| Crystal | Method | Remark | r(O–Si) within the adsorbate [Å] | d<sub>max</sub>(Si-H) within the adsorbate [Å] |
|---|---|---|---|---|
| adsorbed SiH<sub>2</sub>OC(CH<sub>3</sub>)(CHC(CH<sub>3</sub>)(O)) on Ni(111) | rev-vdW-DF2 | some starts fell apart, so it may be short-lived | 1.69 | 1.80 |
| adsorbed SiH<sub>2</sub>OC(CH<sub>3</sub>)(CHC(CH<sub>3</sub>)(O)) on Co(0001) | rev-vdW-DF2 | - | 1.69 | 1.85 |